Computed values

Crystal & Space group & Case & Functional & Remark & Result \\
\hline
the reaction CH3OH* → CH3O* + H* on Ru(0001) precovered with 1.3 dmbd per nm² & - & 1.59 nm² cell, dmbd: 2,3-dimethylbutadiene & RPBE//rev-vdW-DF2 & the clean surface's cell may differ in width & transition-state destabilisation relative to the clean surface, both energies referenced to the gas (positive = less stable) 0.07 eV \\
Nb(110) surface carrying 1.1 adsorbed sulfur atoms per nm², with no termination before adsorption & - & simulation cell with a 0.92 nm² cross-section parallel to the surface & r2SCAN+rVV10 & - & mean Bader charge of added S bonded to 4 Nb -1.09 e; mean bonded S-Nb interatomic distance, added S attached to 4 Nb 2.612 Å \\
(0001) surface of LaF$_{3}$ & - & ligand transfer F* + BCl3 → Cl* + BFCl2, which hands Cl to a top La atom (originally bonded to 9 F; already with 1 Cl in place of as many F), simulation cell with a 1.33 nm² cross-section parallel to the surface & rev-vdW-DF2//r2SCAN+rVV10 & not checked against measurements; other bonds change too & ΔE$_{reaction}$, most strongly bound state found to noninteracting products 1.02 eV \\
near-interface indium vacancy at the Al$_{2}$O$_{3}$/In$_{0.5}$Ga$_{0.5}$As(001) interface with cation termination & - & In$_{0.5}$Ga$_{0.5}$As side of interface 2 between the lower cation-terminated In$_{0.5}$Ga$_{0.5}$As(001) surface and Al$_{2}$O$_{3}$, depth 0.3 Å, site bonded to 2 As and 3 O & HISS & one site in one model; one charge is only metastable; includes a wider rearrangement of the stack; not converged with the cell's size; the same calculation in HSE06 missed its lab check & thermodynamic charge-state transition energy (-1/-2) from the valence band top of In$_{0.5}$Ga$_{0.5}$As 1.67 eV; thermodynamic charge-state transition energy (-1/-3) from the valence band top of In$_{0.5}$Ga$_{0.5}$As 1.33 eV \\
4H-SiC & P6$_{3}$mc & complex of antisite C on the Si sublattice and Si-site vanadium, 4H polytype, charge 0, spin 1/2, on the quasi-cubic site of Si and the quasi-cubic site of Si, about C1 symmetry, nucleus: C with 1 C at 1.62 Å, 2 Si at 1.93 to 1.94 Å and 1 V at 1.99 Å, 1.99 Å from the atom with the most spin & DD-PBE0 on HSE06 geometries & - & isotropic ¹³C hyperfine coupling constant -18.8 MHz; axial component b of the carbon-13 hyperfine tensor (A∥ = a + 2b) -0.99 MHz; spin density integrated over the atom's Voronoi cell -0.021 electrons \\
rock salt AlN with Ga on 4.17% of the cation sites and La on 4.17% of the cation sites & - & stress-free, one quasi-random Al44Ga2La2N48 cell & r2SCAN+rVV10 & not checked against measurements & a-axis lattice constant 4.125 Å \\
In-Ga-Zn oxide (amorphous, 2:1:2 metal atomic ratio) & - & O atom (bonded to 2 In and 1 Ga; 3.16 Å from the defect) at an O vacancy (charge +2; the missing O was bonded to 1 In, 1 Ga and 1 Zn; nearest metals Ga at 1.9 Å, Zn at 2.0 Å, In at 2.6 Å, Ga at 3.3 Å and Ga at 3.3 Å) & DFT (r2SCAN) & not checked against measurements; a learned potential made the glass; includes a lasting rearrangement of the glass; without the cell's charged background, about 0.2 eV higher per unit of positive charge; with the core hole its sign may differ & initial-state contribution to the O 1s binding energy shift from the average over O atoms in the defect-free film 0.22 eV; ΔE$_{B}$(O 1s, initial state) with respect to the same site in the defect-free cell 0.23 eV \\
H$_{2}$F$_{3}$⁻ attack on cluster-modeled low-k organosilicate (Si(CH$_{3}$)$_{2}$(OH)-OSiH$_{3}$) in water with Si-O bond rupture & - & 3 extra explicit H2O, [etchant] = 1 M, associative pathway & r2SCAN-D4/SMD//B3LYP-D4 & this method missed its lab check & Gibbs energy change ΔG for forming the prereaction complex from the separated reactants at 25 °C 12.1 kJ mol⁻¹; ΔG$_{TS1}$ relative to the sum of the isolated reactants (Si–F bond making, T = 25 °C) 69.0 kJ mol⁻¹; relative Gibbs energy of the intermediate adduct (25 °C, separated reactants taken as zero) 58.4 kJ mol⁻¹; G(TS2) − G(separated reactants) for Si–O bond breaking with H transfer at 25 °C 62.7 kJ mol⁻¹; Gibbs free energy of the product complex relative to the separated reactants at 25 °C 8.3 kJ mol⁻¹ \\
amorphous In-Ga-O with In:Ga = 1:2 & - & O atom (neighbours Ga at 1.88 Å (which has 4 O), Ga at 2.01 Å (5 O), In at 2.16 Å (5 O), In at 2.45 Å (5 O); 1.63 Å from the defect) at an O vacancy (charge +2; the missing O was bonded to 2 In and 1 Ga; nearest metals In at 2.1 Å, Ga at 2.2 Å, In at 2.5 Å, In at 2.9 Å and In at 3.1 Å) & r2SCAN with half a core hole & such values missed their lab check; a learned potential made the glass; includes a lasting rearrangement of the glass & E$_{onset}$(with defect) − E$_{onset}$(without defect) for the same atom's O K-edge absorption 0.45 eV; change in oxygen K-edge X-ray absorption centroid energy from that of the same atom without the defect -0.19 eV \\
SiO$_{2}$ in the α-cristobalite phase with 4.9 F atoms per nm² on its (101) facet & - & one impact of a neutral 50 eV Ar atom, incident along the surface normal, aim point 0.1 Å from the topmost Si, trajectory 0.72 Å from F (1.3 Å above the top) and 0.10 Å from Si (0.1 Å below the top), T = 0 K & r2SCAN molecular dynamics & not checked against measurements; one trajectory, not a mean & final translational energy E$_{f}$ of scattered Ar 3.87 eV; final-to-initial energy ratio of scattered Ar 7.7 %; θ$_{f}$ (scattered Ar, from normal) 54 °; deflection angle of the reflected Ar from its incoming direction 126 ° \\
single interstitial Co atom in a-Al$_{3}$O$_{3}$N & - & mean of per-cell minimum-energy sites & DD-PBE0 on r2SCAN geometries & not checked against measurements; a learned potential made the glass & (+2/+3) defect level above the top of the valence band 1.31 eV; (+1/+2) defect level above the top of the valence band 2.89 eV; (0/+1) defect level above the top of the valence band 4.74 eV; (-1/0) defect level above the top of the valence band 4.86 eV \\
gas-phase dissociative electron attachment e⁻ + SePhCl → SeCl⁻ + Ph & - & - & PBE0-D3(BJ)//ωB97X-D3(BJ) & not checked against measurements & thermochemical threshold E$_{th}$(0 K) 0.73 eV \\
β-Si$_{3}$N$_{4}$ (0001) surface without adsorbates & - & surface Si atom (bonded to 3 N, and to C of the adsorbate; 0.2 Å below the adsorbate-free surface's top heavy atom) beside reacted dicobalt hexacarbonyl tert-butylacetylene (split into C12H9Co2O6 (on N and Si) and H (on N)), surface coverage 0.67 nm⁻² & r2SCAN ΔSCF on r2SCAN+rVV10 geometries & its lab check passed, but had no case like this; the surface is metastable, as it has a lower form; other products may be lower & Si 2p3/2 BE (vs. E$_{vac}$ of the adsorbate-free surface, one-point calibration to experiment) 107.25 eV; Si 2p3/2 BE shift from the substrate signal 0.44 eV; Si 2p3/2 BE shift from the substrate line (initial-state part only) 0.63 eV; ΔBE_final(Si 2p3/2) vs. substrate peak -0.19 eV \\
protonolysis reaction Ta(CH$_{3}$O)$_{3}$F$_{2}$(g) + CH$_{3}$OH(g) → Ta(CH$_{3}$O)$_{4}$F(g) + HF(g) & - & - & PBE0-D3(BJ)//ωB97X-D3(BJ) & the same calculation in ωB97M-V missed its lab check on transition metals' reaction enthalpies & reaction enthalpy ΔH$_{r}$ (298 K) 29.8 kJ mol⁻¹ \\
In-Ga-Zn oxide (amorphous, 3:2:1 metal atomic ratio) & - & O atom (bonded to 2 In and 1 Ga at 1.84 to 2.11 Å), no defects, quench #6 & DFT (r2SCAN) & such values missed their lab check; a learned potential made the glass & C_Q(¹⁷O) 5.97 MHz; EFG tensor asymmetry 0.45 \\
bare (0001) surface of α-Al$_{2}$O$_{3}$ & - & ligand transfer O* + COF2 → O-COF* + F*, which hands F to a top Al atom (originally bonded to 3 O), simulation cell with a 1.37 nm² cross-section parallel to the surface & r2SCAN+rVV10 & not checked against measurements; a barrierless path may exist; a higher saddle may lie on the way; the saddle covers only a later part of the step & reaction barrier with respect to the adsorbed reactant 0.26 eV; transition state energy with respect to the separated reactants -1.07 eV \\
Ir$_{50}$Ti$_{50}$ as a non-crystalline solid & - & melt-quenched, frozen ions & PBEsol + Kubo-Greenwood & the same calculation in r2SCAN missed its lab check on glasses; a learned potential made the glass & residual resistivity 188 uOhm cm \\
gas-phase dissociation Ge(Me-amd)2 → Ge(Me-amd) + Me-amd & - & Me-amd: N,N'-dimethylacetamidinato & r2SCAN-D4//ωB97X-D3(BJ) & not checked against measurements & energy required to break the bond at T = 0 K 2.84 eV \\
In-Ga-Zn oxide (amorphous, 1:2:1 metal atomic ratio) & - & O atom (bonded to 1 In, 1 Ga and 1 Zn; to 2 In, 1 Ga and 1 Zn without the defect; 3.68 Å from the defect) at interstitial H (charge -1; as a hydroxyl; nearest metals Zn at 2.5 Å, Ga at 2.5 Å, Ga at 2.6 Å, Zn at 2.9 Å and Ga at 3.1 Å) & DFT (r2SCAN) & such values missed their lab check; a learned potential made the glass; it may ionize in a larger cell; metals trap two of the electrons, and in HSE06 such forms are almost never as stable as charge +1; includes a lasting rearrangement of the glass & C_Q(¹⁷O) 5.92 MHz; EFG tensor asymmetry 0.64 \\
ligand redistribution SiH$_{2}$F$_{2}$(g) + BH$_{3}$(g) → SiH$_{3}$F(g) + BH$_{2}$F(g) & - & - & ωB97X-D3(BJ) & - & S(TS) − S(separated reactants) at 298 K and 1 bar on the singlet spin surface -143.4 J/(mol K); ΔZPVE from the separated reactants to the singlet TS 15.5 kJ mol⁻¹ \\
Pt_6 cluster on monolayer MoTe$_{2}$ & - & no reaction with the surface & DFT (PBEsol) & the same calculation in r2SCAN+rVV10 missed its lab check; rests on an intact structure that is metastable against reacting with the surface; the flat form isn't level & total energy difference, heaped or upright configuration minus flat-lying configuration -0.51 eV \\
single interstitial Re atom in a-Hf$_{41}$Si$_{11}$N$_{48}$ & - & relaxed from the largest voids, site-averaged & RPBE on r2SCAN geometries & the same calculation in r2SCAN missed its lab check; a learned potential made the glass; single hops understate the barrier to diffusion & activation energy of the lowest-barrier elementary jump 1.45 eV; solution energy at the saddle point of the lowest-barrier hop, relative to bulk Re 2.77 eV \\
Si-O bond cleavage in Si(CH$_{2}$CH$_{2}$CF$_{3}$)(OH)$_{2}$-OSiH$_{3}$ by HF$_{2}$⁻ in water (cluster model of a low-k film or silane monolayer) & - & 3 extra explicit H2O, [etchant] = 1 M, associative pathway & ωB97M-V/SMD//B3LYP-D4 & this method missed its lab check & E$_{elec}$(RC) rel. to isolated reactants -48.8 kJ mol⁻¹; electronic energy of the first saddle point (Si–F bond formation) measured from the separated reactants -19.8 kJ mol⁻¹; electronic energy of the adduct intermediate relative to the separated reactants -35.0 kJ mol⁻¹; electronic energy of the second transition state (Si–O bond breaking with hydrogen transfer) with respect to the isolated reactants -28.6 kJ mol⁻¹; electronic energy of the post-reactive complex measured from the reactants at infinite separation -57.7 kJ mol⁻¹ \\
Langmuir–Hinshelwood step Ni(tmeda)Cl$_{2}$* + AlH$_{3}$* → Ni(tmeda)Cl* + AlH$_{3}$Cl* on Al-terminated Ni$_{2}$Al$_{3}$(10$\bar{1}$1) & - & tmeda: tetramethylethylenediamine & harmonic transition-state theory on RPBE//rev-vdW-DF2 & an earlier saddle may be higher & log10 of the site-normalized forward rate constant in s⁻¹ at unit coverages, 200 °C 6.6; log10 of the site-normalized forward rate constant in s⁻¹ at unit coverages, 300 °C 7.7; log10 of the site-normalized forward rate constant in s⁻¹ at unit coverages, 400 °C 8.5; log10 of the reverse rate constant in s⁻¹ at 300 °C, per site at unit coverages 1.5 \\
mixed SH- and H-terminated Ge(100)-(2×1), one of each on every dimer, SH all on one side of the dimer row & - & reaction S-H* + WF6 → S-WF5* + HF (first ligand exchange), cell cross-section 1.28 nm² parallel to the surface & RPBE//r2SCAN+rVV10 & r2SCAN+rVV10 missed its lab check on barriers & activation energy with respect to the adsorbed reactant 1.53 eV; E$_{TS}$ relative to separated reactants 1.83 eV; backward barrier from the adsorbed products 0.42 eV; energetic span of the reaction path, desorption included (largest rise from any state to a later one) 1.83 eV \\
Ga1 N1 & - & antisite N on the Ga sublattice, charge +3, Cs symmetry, local vibrational mode: the 5th highest of 6, mostly of atoms other than the defect's N, in a phonon gap & DFT (r2SCAN) & its lab check passed, but had no case like this & harmonic vibrational wavenumber 414 1/cm \\
InGaZnO$_{4}$ with an amorphous structure & - & reaction Zn-O + CH3OH → Zn-OCH3 + H-O of one molecule with one Zn-O bond, attack on Zn in one ZnO4 unit, breaking a representative 1.95 Å bond to O with 2 Zn and 2 In neighbors at 93°, 93° and 127° to that bond & r2SCAN+rVV10 & this method missed its lab check on reaction energies; a learned potential made the glass; other bonds change too; the search is unsure in glasses with a metal; the molecule falls apart with no barrier; the attacked bond doesn't fully break; includes a lasting rearrangement of the glass & energy change on reaction, starting from the free gas and the gas-free glass (negative when favoured) 2.40 eV \\
amorphous In-Zn-O with In:Zn = 2:1 & - & O atom (bonded to 3 In; 2.80 Å from the defect) at an O vacancy with one H 2.7 Å away (charge -1; as H on metal; the missing O was bonded to 3 In and 1 Zn; the metals nearest to the vacant site are In at 1.5 Å, In at 2.1 Å, Zn at 2.2 Å, In at 2.4 Å and In at 3.7 Å) & DFT (r2SCAN) & such values missed their lab check; a learned potential made the glass; it may ionize in a larger cell; metals trap two of the electrons, and in HSE06 such forms are almost never as stable as charge +1 & C_Q(¹⁷O) 3.99 MHz; EFG tensor asymmetry 0.36 \\
surface reaction CHC(O)CCHCO_ads → CHCC(CH)O_ads + CO_ads over Ir(100) & - & - & harmonic transition-state theory on r2SCAN+rVV10//rev-vdW-DF2 & the same calculation in rev-vdW-DF2 missed its lab check on barriers & log₁₀ of the forward rate constant k$_{f}$ (s⁻¹) at 200 °C 10.9; log₁₀ of the forward rate constant k$_{f}$ (s⁻¹) at 300 °C 11.3; log₁₀ of the forward rate constant k$_{f}$ (s⁻¹) at 400 °C 11.5; log10 of the reverse rate constant in s⁻¹ at 300 °C, per site at unit coverages 1.5 \\
O vacancy with added 2 F near the interface of SiO2 on Si0.75Ge0.25(001) strained to Si & - & z = 0.3 Å into Si$_{0.75}$Ge$_{0.25}$, with z = 0 at interface 1 & DFT (r2SCAN) & one site in one model; includes a wider rearrangement of the stack; not checked against measurements & binding energy (positive if bound) relative to 2 separate atoms of interstitial F 8.4 Å into the Si0.75Ge0.25 (Fermi level at the VBM of Si0.75Ge0.25) 4.22 eV; binding energy (positive if bound) relative to 2 separate atoms of interstitial F 8.4 Å into the Si0.75Ge0.25 (Fermi level at mid-gap of Si0.75Ge0.25) 4.79 eV; binding energy (positive if bound) relative to 2 separate atoms of interstitial F 8.4 Å into the Si0.75Ge0.25 (Fermi level at the CBM of Si0.75Ge0.25) 4.44 eV \\
thermal-mode ALD W on W(110) (precursor: WCl$_{5}$, co-reactant: (CH$_{3}$)$_{3}$CNH$_{2}$) & - & doses: 10 Pa for 2 s then 100 Pa for 10 s, with 5 s purges & a mean-field microkinetic model on rev-vdW-DF2 (worse than guessing on published processes) & this model missed its lab check; no growth of W, with solid WCl3 favoured; that may be false, as this functional puts deposition too far uphill & net areal density of W atoms added per cycle at 200 °C 0.00 atoms/nm² \\
amorphous In-Ga-O with In:Ga = 3:1 & - & Ga atom (bonded to 4 O; to 6 O without the defect; 2.07 Å from the defect) at an O vacancy (charge +2; the missing O was bonded to 2 In and 1 Ga; nearest metals Ga at 2.1 Å, In at 2.5 Å, In at 2.7 Å, In at 3.1 Å and In at 3.2 Å) & LAK on r2SCAN geometries & such values missed their lab check; a learned potential made the glass & ⁷¹Ga QCC (C_Q) 17.5 MHz \\